Li4Zn4AsP3 (P-43m, #215) was studied in SCAN, where its mean atomic volume equals 15.8 Å^3/atom.
Within LDA, the (100) surface of Fe3Co (Pmma) (4.0 Å film) is found to have a vacuum work function of 4.78 eV.
BaSrZr2O6 (Fm-3m, #225) was studied in AM05, where its computed VBM–CBM gap equals 3.16 eV.
the (110) chalcopyrite copper indium diselenide surface (I-42d, #122) (film thickness 4.1 Å) was studied in PBE (remark: doubtful: it includes the strain energy of another functional's geometry), where its E_surf equals 0.30 J m⁻².